Calculated properties

crystal	space group	system	functional	remark	result
cubic indium arsenide	F-43m	point defect Bi<sub>As</sub>, neutral, 1e20 defects/cm³	HSE06 (partly with r2SCAN force constants) + T-matrix and Boltzmann transport	the same calculation in r2SCAN missed its lab check	κ<sub>lat</sub> at 300 K with the defects modeled as pure mass disorder 16.9 W/mK; LTC at 300 K with the defect modelled solely by changes in interatomic force constants 22.4 W/mK
iridium monosilicide	Pnma	free-standing (100) slab, 1.94 nm thick,, 21 atomic layers, both faces Si-terminated and cut 1.00 Å above the next Ir layer, 300 K, current along [001]	RPBE on rescaled r2SCAN geometries	not checked against measurements	G<sub>ball</sub>/W (ΔE<sub>F</sub> = -0.2 eV) 10.6 G₀/nm; G<sub>ball</sub>/W (ΔE<sub>F</sub> = -0.1 eV) 9.83 G₀/nm; G<sub>ball</sub>/W (ΔE<sub>F</sub> = +0.1 eV) 9.71 G₀/nm; G<sub>ball</sub>/W (ΔE<sub>F</sub> = +0.2 eV) 9.94 G₀/nm
the reaction HCO* → CO* + H* on Al/Ru-terminated RuAl(110)	-	-	harmonic transition-state theory on rev-vdW-DF2	this method missed its lab check on barriers	decadic logarithm of the forward rate coefficient in s⁻¹ at 200 °C 8.9; decadic logarithm of the forward rate coefficient in s⁻¹ at 300 °C 9.7; decadic logarithm of the forward rate coefficient in s⁻¹ at 400 °C 10.3; log10 of the reverse rate coefficient in s⁻¹ per surface site at 300 °C, for unit coverages of the reacting species 0.0
Si-O bond scission in Si(OSiH<sub>3</sub>)(CH<sub>3</sub>)<sub>2</sub>-OSiH<sub>3</sub> (low-k OSG cluster model) by aqueous HF in the presence of HCl	-	3 further explicit waters, etchant at 1 mol/L, its parts already together, associative path	PBE0-D3(BJ)/SMD//B3LYP-D4	this method missed its lab check; the change with temperature is unreliable	log10 of the Eyring rate constant per bond (s⁻¹) at 80 °C and 1 M preassociated etchant -1.0
cleavage of SiH<sub>2</sub>I<sub>2</sub>* into SiH<sub>2</sub>I* and I* on the (100) face of Co/Si-terminated CoSi predosed with 0.6 iPr-dad per square nanometre	-	1.56 nm² cell, iPr-dad: 1,4-diisopropyl-1,4-diazabutadiene	RPBE//rev-vdW-DF2	not checked against measurements; an adsorbed state may be short-lived; it may split as it lands	energy of reaction with all species adsorbed separately -0.54 eV
CuGaP<sub>2</sub>S<sub>6</sub> (monolayer, CuInP<sub>2</sub>S<sub>6</sub>-type)	-	relaxed from a polar start, dipole pointing up	r2SCAN+rVV10	another form is lower than the polar one	a-axis lattice constant 5.974 Å
monoclinic gallium oxide	-	S<sub>O</sub>-Li<sub>i</sub> associate, charge +1, on the O site with 3 Ga at 1.84 to 1.94 Å, atom: Ga with 3 O at 1.82 to 1.85 Å and 1 S at 2.17 Å, 2.2 Å from the defect	PBEsol ΔSCF on r2SCAN geometries	such values missed their lab check, which had only other elements	Ga 2p BE shift referenced to the same crystallographic site in the pristine host 0.36 eV; Ga 2p core-level shift with respect to the site-averaged pristine bulk value 0.43 eV
4H-SiC	P63mc	C on Si's site next to F on C's site, 4H polytype, charge +2, spin 1/2, on the hexagonal site of Si and the quasi-cubic site of C, about Cs symmetry, nucleus: Si with 4 C at 1.88 to 1.93 Å, 3.03 Å from the atom with the most spin, mean of 2 alike	r2SCAN on HSE06 geometries	the isotropic part lacks core polarization	²⁹Si isotropic hf coupling (A<sub>xx</sub> + A<sub>yy</sub> + A<sub>zz</sub>)/3 -31.8 MHz; ²⁹Si anisotropic HFCC A<sub>aniso</sub> (A∥ = A<sub>iso</sub> + 2A_aniso) -1.80 MHz
the reaction Ru(Me-amd)2(CO)2* → Ru(Me-amd)2(CO)* + CO* on Ru(0001)	-	Me-amd: N,N'-dimethylacetamidinate	rev-vdW-DF2	this method missed its lab check; the barrier may be far too high, as the path may not begin at the reactant's lowest pose	activation energy from the adsorbed reactant 0.25 eV; TS energy vs. gas-phase reactant -4.47 eV
interstitial H near the interface of Si2N2O on Si(001)	-	0.8 Å into the amorphous Si2N2O from interface 1, bonded to 1 Si at charge +1, bonded to 1 Si at charge -1, Fermi level at the VBM of Si, against H2 molecules	HISS	one site in one model; not checked against measurements	ΔH<sub>f</sub> (q = -1) 1.48 eV
α-cristobalite SiO2(101) with 4.9 single silanols per nm²	-	band of the rock of CH3 bonded to N (mixed with the antisymmetric deformation of CH3 bonded to N; the highest in wavenumber of 3 such; 3 modes per cell) at the reacting site after the step O-H* + HfCp(NMe2)3 → O-Hf(NMe2)3* + CpH, 1.6 nm² cell	rev-vdW-DF2	not checked against measurements; the product may have lower forms	IR intensity per cell with the field normal to the surface 16 km/mol
reaction HI* → H* + I* on Si-terminated MnP-type RhSi(011) (axes b < a < c) precovered with 8.8 I per nm²	-	1.58 nm² cell	r2SCAN+rVV10//rev-vdW-DF2	not checked against measurements; the layer rearranges into a higher form than its reference, and a lower one may exist	energy of reaction with all species adsorbed separately 0.24 eV
(001)-oriented monoclinic HfO<sub>2</sub> after surface hydroxylation (7.6 × 10¹⁴ OH/cm² in bridging sites)	-	surface Hf atom (bonded to 6 O, and to O of the adsorbate; 1.1 Å below the adsorbate-free surface's top heavy atom) beside intact adsorbed EtOH, coverage 0.95 per nm²	HSE06 ΔSCF on r2SCAN+rVV10 geometries	its lab check passed, but had no case like this; its calibration, in a metal, may not carry over; less sure for a transition metal in a compound	Hf 4f7/2 binding energy (referenced to the vacuum level of the adsorbate-free surface, calibrated to one measured line) 21.45 eV
freestanding Hf<sub>0.5</sub>Zr<sub>0.5</sub>O<sub>2</sub> membrane with (111) faces and 6 cation layers, derived from the polar oIII polymorph (Pca2_1)	-	polar axis c, Hf and Zr in alternate planes, 1×2 cell, with 2 × (OH⁻ added on the positive face and H⁺ added on the negative face), doped with 2 Y for Hf and 1 O vacancy per 91 Å² cell, dopants in the middle layers	LDA on r2SCAN+rVV10 geometries	not checked against measurements; sensitive to the arrangement of H; its sign can depend on which middle layer the dopants took	change in vacuum-level discontinuity on dopant incorporation (surface with positive polarization charge minus surface with negative polarization charge) 0.07 eV
zinc-blende InP	F-43m	In on P's site, charge -1, spin 1/2, about Cs symmetry, nucleus: In with 3 P at 2.58 Å and 1 In at 2.63 Å, 2.63 Å from the atom with the most spin	HSE06 hybrid DFT	-	net spin within the atom's Voronoi cell 0.004 electrons; local s-channel spin population (PAW-sphere projection) -0.005 electrons; p-projected spin magnetization within the atom's PAW sphere -0.003 electrons; N<sub>d</sub>↑ − N<sub>d</sub>↓ in the atom's PAW sphere 0.005 electrons
V_Ga near the HfO<sub>2</sub>/GaN(0001) interface	-	1.6 Å into the GaN from interface 2, the N face, (000-1), of GaN against HfO2, at a site bonded to 4 N	HSE06 hybrid DFT	one site in one model; this method missed its lab check	14N isotropic hyperfine interaction at the main spin-bearing atom, charge state -2 28.8 MHz
reaction 1/2 [ScCl3]2(g) + 5/6 Si3H8(g) → ScSi(s) + 3/2 SiCl2(g) + 10/3 H2(g)	-	-	CCSD(T) with measured sublimation enthalpies and rev-vdW-DF2's formation energy of the solid	-	heat of reaction at 298 K (ΔH) 3.14 eV
fluorinated α-Al<sub>2</sub>O<sub>3</sub>(0001) with 10.2 F/nm²	-	reaction Al(N2H4)* + N2H4(g) → Al(N2H4)2* at a top Al atom (originally bonded to 3 F and 3 O), in a rebuilt form of the surface, 1.37 nm² cell	ωB97M-V//r2SCAN+rVV10	not checked against measurements; a state may be metastable; the surface has many rebuilt forms, and lower ones may exist	reaction energy for uptake of the ligand -1.55 eV
H<sub>3</sub>PO<sub>4</sub>-promoted aqueous-phase hydrolysis of the Si-Ge linkage in the Si(OH)<sub>3</sub>-GeH<sub>3</sub> cluster representing SiGe	-	3 further explicit waters, etchant at 1 mol/L, associative path	ωB97M-V/SMD//B3LYP-D4	this method missed its lab check	free energy of the pre-reaction complex with respect to the isolated reactants at 25 °C 16.9 kJ/mol; Gibbs energy of activation Δ‡G for TS1 measured from the isolated reactants (formation of the Si-O bond, 25 °C) 66.2 kJ/mol; Gibbs free energy of the first intermediate (adduct) relative to the separated reactants at 25 °C 65.7 kJ/mol; Gibbs energy of the Si–Ge cleavage/H-transfer transition state TS2 at 25 °C relative to the reactants at infinite separation 89.7 kJ/mol; relative free energy of the bond-cleaved second intermediate bearing a new group on its center (25 °C, sum of isolated reactants set to zero) 67.6 kJ/mol; Gibbs energy ΔG of transition state 3 (involving 2 hydrogen transfers) at 25 °C referenced to the reactants at infinite separation 68.7 kJ/mol
interstitial H in amorphous In-W-Zn oxide (In:W:Zn = 3:1:2)	-	155-atom sample no. 4	r2SCAN meta-GGA	a learned potential made the glass; not checked against measurements	mean energy over all O sites relative to the most stable form found, charge +1 1.12 eV; root-mean-square deviation of the site energy from its mean over all O sites, q = +1 0.39 eV
amorphous InGaZnO_x (In/Ga/Zn molar ratio 3/2/1)	-	In atom (bonded to 6 O; 3.71 Å from the defect) at interstitial H (charge -1; as H on metal; nearest metals In at 1.8 Å, Ga at 1.9 Å, Ga at 2.3 Å, In at 2.6 Å and Ga at 3.7 Å)	r2SCAN meta-GGA	not checked against measurements; a learned potential made the glass; usually not the lowest form at this charge; includes a lasting rearrangement of the glass; without the cell's charged background, about 0.2 eV higher per unit of positive charge; with the core hole its sign may differ	In 1s binding energy shift in the initial-state approximation, relative to the In mean in the pristine film 0.18 eV; initial-state In 1s core-level shift (CLS) from the same atom's binding energy in the pristine structure -0.04 eV
WNi4	I4/m	-	r2SCAN meta-GGA	not checked against measurements	percentage W s character of the projected density of states at the Fermi level 1 %; W p-orbital share of the PDOS at E<sub>F</sub> 1 %; W d contribution to the projected density of states at the Fermi level 14 %; percentage Ni s character of the projected density of states at the Fermi level 9 %; Ni p-orbital share of the PDOS at E<sub>F</sub> 4 %; Ni d contribution to the projected density of states at the Fermi level 72 %
Zn_Si defect near the interface between amorphous SiO<sub>2</sub> and the amorphous InGaZnO<sub>4</sub> beneath it	-	1.0 Å into the amorphous SiO2 from interface 1, at a site bonded to 4 O	TASK	one site in one model; a metastable level in HSE06; not converged with the cell's size; the same calculation in HSE06 missed its lab check	(-1/-2) charge transition level above the VBM of amorphous InGaZnO<sub>4</sub> 0.30 eV
anatase TiO<sub>2</sub> (110) (bulk I41/amd, free-standing slab, 12 cation layers)	-	with 3 H2O taken up on each face per 25 Å² cell	LDA on r2SCAN+rVV10 geometries	the same calculation in r2SCAN+rVV10 missed its lab check	surface energy (mean of both faces, relative to the crystal and free H2O at 0 K) -1.26 J/m²; [E(slab + n H<sub>2</sub>O) − E(bare slab) − n E(H<sub>2</sub>O)]/n -1.418 eV
Ruddlesden-Popper-type Sr<sub>5</sub>Ti<sub>4</sub>O<sub>13</sub> with zirconium substituting for 2 of the titanium atoms in 2 formula units	-	lowest arrangement found, stress-free, space group Cc, the ideal Ruddlesden-Popper cell's axes a ≤ b	DFT-LDA	not checked against measurements	lattice parameter a 3.893 Å; unit cell parameter b 3.893 Å; lattice parameter c 35.946 Å; cell volume per formula unit 272.33 Å³; ⟨B–X–B⟩ angle (B = octahedral cation, X = bridging anion) 168.9 °; largest absolute difference between a cell angle and 90° 0.1 °
diamond cubic Si	Fd-3m	Au on Si's site next to Bi on Si's site, charge -1, spin 1/2, about C1 symmetry, nucleus: Si with 3 Si at 2.32 to 2.36 Å and 1 Au at 2.38 Å, with the most spin	DD-PBE0 on HSE06 geometries	the isotropic part lacks core polarization	²⁹Si isotropic hf coupling (A<sub>xx</sub> + A<sub>yy</sub> + A<sub>zz</sub>)/3 -90.7 MHz; ²⁹Si anisotropic HFCC A<sub>aniso</sub> (A∥ = A<sub>iso</sub> + 2A_aniso) -22.4 MHz
N penetration into Cu(110)	-	1.8 N atoms/nm², from its most stable site up to 2.15 Å deep to that 2.15 to 4.3 Å deep	RPBE + harmonic transition-state theory on rescaled rev-vdW-DF2 geometries and vibrations	the same calculation in rev-vdW-DF2 missed its lab check; a host atom moved far off its site; a whole plane shifted sideways, so it may depend on the slab's size	base-10 logarithm of the rate constant in s⁻¹ at 200 °C 1.7; base-10 logarithm of the rate constant in s⁻¹ at 300 °C 3.6; base-10 logarithm of the rate constant in s⁻¹ at 400 °C 5.0
CH3COOH adsorbed on clean TiC(100)	-	coverage 0.82 per nm², intact	r2SCAN+rVV10	-	slab deformation energy 0.12 eV; adsorbate distortion energy 0.16 eV; adsorbate-surface interaction energy E<sub>int</sub> at the adsorbed geometry -1.38 eV; non-local van der Waals contribution to the adsorption energy -0.24 eV
As vacancy near the pseudomorphic In<sub>0.5</sub>Al<sub>0.5</sub>As/In<sub>0.5</sub>Ga<sub>0.5</sub>As(001) interface	-	2.2 Å into the In0.5Al0.5As from interface 1, at a site bonded to 2 Al + 2 In	HISS	one site in one model; one charge is only metastable; the same calculation in HSE06 missed its lab check	defect transition level (+3/+1) above E<sub>V</sub> of In<sub>0.5</sub>Ga<sub>0.5</sub>As -0.14 eV; defect transition level (+2/+1) above E<sub>V</sub> of In<sub>0.5</sub>Ga<sub>0.5</sub>As -0.41 eV; defect transition level (+1/0) above E<sub>V</sub> of In<sub>0.5</sub>Ga<sub>0.5</sub>As 1.07 eV; defect transition level (+1/-1) above E<sub>V</sub> of In<sub>0.5</sub>Ga<sub>0.5</sub>As 1.04 eV; defect transition level (0/-1) above E<sub>V</sub> of In<sub>0.5</sub>Ga<sub>0.5</sub>As 1.00 eV
the gas-phase protolysis SnClI + HI → SnI2 + HCl	-	-	r2SCAN-D4//ωB97X-D3(BJ)	the same calculation in ωB97M-V missed its lab check on activation energies; the saddle lies below the separated products	enthalpy barrier at 298 K with respect to the free reactants on the singlet potential energy surface -28.5 kJ/mol
MgO<sub>2</sub>Zn	Pmc2<sub>1</sub>	point defect F<sub>i</sub>, an ordered alloy, with the pure elements as reservoirs	r2SCAN with HSE06 band edges	a lower state may be missing; not checked against measurements	formation energy for E<sub>F</sub> in the middle of the band gap -0.88 eV; preferred defect charge q with the electron chemical potential at mid-gap -1 e
zinc blende gallium arsenide	F-43m	Se<sub>As</sub>-Va<sub>As</sub> associate, net spin 1 μB at charge +1 and 0 μB at charge 0	r2SCAN meta-GGA	one charge is never the lowest (negative U); from an extrapolated curve; such values missed their lab check	E(q = +1, R<sub>eq</sub> of q = 0) − E(q = +1, R<sub>eq</sub> of q = +1) 0.38 eV